Computed values

Bi$_2$S$_3$O$_{10}$ (C2/c, monoclinic)
functional: HSE06 hybrid DFT
remark: doubtful: it includes the strain energy of another functional's geometry
heat of formation: -1.34 eV atom⁻¹

WMo3SSe7 (Pm)
functional: r2SCAN+D3(BJ)
heat of formation: -0.75 eV atom⁻¹

GePb3 (Pmmn)
functional: HSE06 hybrid DFT
remark: doubtful: it includes the strain energy of another functional's geometry
heat of formation: 0.26 eV atom⁻¹

AlW$_4$Ta$_5$ (P4/mmm, tetragonal)
functional: SevenNet-l3i5 (machine-learned potential)
heat of formation: -0.18 eV atom⁻¹